{"compound": "K6PuO6", "space_group": "R-3", "method": "r²SCAN", "unsigned on-site spin magnetic moment (Pu, w/ SOC) [Bohr magnetons]": 0.00, "total ms (with SOC) [μB per formula unit]": 0.00}
{"compound": "melt-quenched amorphous Sb7Se72Te21", "method": "r²SCAN+rVV10", "mean coordination number": 2.135, "E_form [eV atom⁻¹]": 0.044}
{"compound": "Cr3AsN", "space_group": "I4/mcm", "method": "r²SCAN", "color coordinate a*": 0.00, "b*": 1, "C*ab": 1}
{"compound": "In6TeO12", "space_group": "R-3", "system": "O_{i}", "method": "r²SCAN with HSE06 band edges", "(2-/0) transition level below the conduction band [eV]": 0.19}